* the product complex of the gas-phase ligand exchange Ni(Me-amd)2 + SiH2Cl2 → Ni(Me-amd)Cl + SiH2ClN(C(CH3)(NCH3))(CH3), singlet; Me-amd: N,N'-dimethylacetamidinate: ωB97X-D3(BJ) (remark: spin-contaminated) S_rel (298 K, 1 bar, separated reactants as zero) -215.6 J/(mol K), N–Si distance for the extra bond between the two reactants 2.03 angstrom, Mayer bond order for the additional inter-reactant N-Si bond 0.51, Hirshfeld group charge Q of the atoms originating from the first reactant 0.46 e
* the reactant complex of the gas-phase protolysis Ta(OH)3F2 + H2O → Ta(OH)4F + HF, singlet: ωB97X-D3(BJ) S_rel (298 K, 1 bar, separated reactants as zero) -130.9 J/(mol K), Hirshfeld group charge Q of the atoms originating from the first reactant -0.22 e
* prereaction complex for gas-phase formation of In(CH3O)2Cl and HCl from In(CH3O)Cl2 and CH3OH by protonolysis, total electron spin 0: ωB97X-D3(BJ) S_rel (298 K, 1 bar, separated reactants as zero) -151.4 J/(mol K), Hirshfeld group charge Q of the atoms originating from the first reactant -0.24 e
* association complex formed by In(CH3)3 and SiCl(CH3)3 in the gas phase before they exchange ligands to yield In(CH3)2Cl and Si(CH3)4, total electron spin 0: ωB97X-D3(BJ) S_rel (298 K, 1 bar, separated reactants as zero) -164.2 J/(mol K), Hirshfeld group charge Q of the atoms originating from the first reactant -0.18 e
* the reactant complex of the gas-phase reaction MoO2(acac)2 + SiH(NH2)3 → MoH(O)2(acac) + Si(NH2)3(OC(CH3)(CHC(O)(CH3))), singlet; second reactant: a molecular model of a hydride on nitride; surface modeled: silicon nitride; acac: acetylacetonate: ωB97X-D3(BJ) S_rel (298 K, 1 bar, separated reactants as zero) -164.1 J/(mol K), Hirshfeld group charge Q of the atoms originating from the first reactant 0.07 e
* association complex formed by Mo(CH3)F5 and Al(CH3)3 in the gas phase before they exchange ligands to yield Mo(CH3)2F4 and Al(CH3)2F, total electron spin 0: ωB97X-D3(BJ) S_rel (298 K, 1 bar, separated reactants as zero) -169.8 J/(mol K), Hirshfeld group charge Q of the atoms originating from the first reactant 0.25 e
* an intermediate of the gas-phase ligand exchange RuF5 + SiH2I2 → RuF4I + SiH2FI, quartet, whose only reacting bonds are the old Ru-F and the new Si-F: ωB97X-D3(BJ) S_rel (298 K, 1 bar, separated reactants as zero) -151.2 J/(mol K), Ru–I distance for the extra bond between the two reactants 2.80 angstrom, Mayer bond order for the additional inter-reactant Ru-I bond 0.49, Hirshfeld group charge Q of the atoms originating from the first reactant -0.46 e, fragment spin population of reactant 1 2.04
* reactant complex of the gas-phase oxidative addition MoHCp(CO)2 + HCl → MoH2CpCl(CO)2, total electron spin 0: ωB97X-D3(BJ) S_rel (298 K, 1 bar, separated reactants as zero) -132.1 J/(mol K), Hirshfeld group charge Q of the atoms originating from the first reactant -0.19 e
* prereaction complex for gas-phase formation of SiCl2(OH)2 and HCl from SiCl3OH and H2O by protonolysis, total electron spin 0: ωB97X-D3(BJ) S_rel (298 K, 1 bar, separated reactants as zero) -125.7 J/(mol K), Hirshfeld group charge Q of the atoms originating from the first reactant -0.11 e
* intermediate of the gas-phase ligand exchange Rh(acac)(cod) + Al(CH3)2Cl → Rh(cod)Cl + Al(acac)(CH3)2, singlet, with both the old and the new bonds; acac: acetylacetonate, cod: 1,5-cyclooctadiene: ωB97X-D3(BJ) S_rel (298 K, 1 bar, separated reactants as zero) -187.1 J/(mol K), Hirshfeld group charge Q of the atoms originating from the first reactant 0.19 e
* prereaction complex for gas-phase formation of BCl2NHC(CH3)3 and HCl from BCl3 and (CH3)3CNH2 by protonolysis, total electron spin 0: ωB97X-D3(BJ) S_rel (298 K, 1 bar, separated reactants as zero) -174.0 J/(mol K), Hirshfeld group charge Q of the atoms originating from the first reactant -0.41 e
* gas-phase Cu(acac)2···(CH3)3CNH2 reactant complex for protolysis to Cu((CH3)3CNH)(acac) + acetylacetone, doublet; Hacac: acetylacetone (enol), acac: acetylacetonate: ωB97X-D3(BJ) S_rel (298 K, 1 bar, separated reactants as zero) -167.7 J/(mol K), Hirshfeld group charge Q of the atoms originating from the first reactant -0.08 e, fragment spin population of reactant 1 1.00
* reactant complex of the gas-phase abstraction Rh(Me-amd)(CO)2 + NH2 → Rh(CH3NC(CH2)NCH3)(CO)2 + NH3, doublet; Me-amd: N,N'-dimethylacetamidinate: ωB97X-D3(BJ) S_rel (298 K, 1 bar, separated reactants as zero) -115.4 J/(mol K), Hirshfeld group charge Q of the atoms originating from the first reactant 0.01 e, fragment spin population of reactant 1 0.01
* reactant complex of the gas-phase oxidative addition Ru(cod)(CO)2 + CH3CH2I → Ru(C2H5)(cod)I(CO)2, singlet; cod: 1,5-cyclooctadiene: ωB97X-D3(BJ) S_rel (298 K, 1 bar, separated reactants as zero) -183.3 J/(mol K), Hirshfeld group charge Q of the atoms originating from the first reactant -0.20 e
* pre-reaction complex of the gas-phase oxidative addition Ru(CH2CHCHCH2)(CO)2 + CH3OH → RuH(CH2CHCHCH2)(CH3O)(CO)2, total electron spin 0: ωB97X-D3(BJ) S_rel (298 K, 1 bar, separated reactants as zero) -164.4 J/(mol K), Hirshfeld group charge Q of the atoms originating from the first reactant -0.16 e
* reactant complex of the gas-phase silylation MoH2Cp2 + Si2Cl6 → MoH(SiCl3)Cp2 + SiHCl3, total electron spin 0: ωB97X-D3(BJ) S_rel (298 K, 1 bar, separated reactants as zero) -171.1 J/(mol K), Hirshfeld group charge Q of the atoms originating from the first reactant -0.05 e
* reactant complex of the gas-phase abstraction Ir(cod)Cp + OH → Ir(cyclo[CH2CH2CHCHCH2CHCHCH])Cp + H2O, doublet; cod: 1,5-cyclooctadiene: ωB97X-D3(BJ) S_rel (298 K, 1 bar, separated reactants as zero) -137.6 J/(mol K), Ir–O distance for the extra bond between the two reactants 2.22 angstrom, Mayer bond order for the additional inter-reactant Ir-O bond 0.69, Hirshfeld group charge Q of the atoms originating from the first reactant 0.33 e, fragment spin population of reactant 1 0.77
* the reactant complex of the gas-phase protolysis NiCp2 + CH3C(O)OH → Ni(CH3C(O)O)Cp + CpH, triplet: ωB97X-D3(BJ) S_rel (298 K, 1 bar, separated reactants as zero) -139.7 J/(mol K), Hirshfeld group charge Q of the atoms originating from the first reactant 0.01 e, fragment spin population of reactant 1 2.00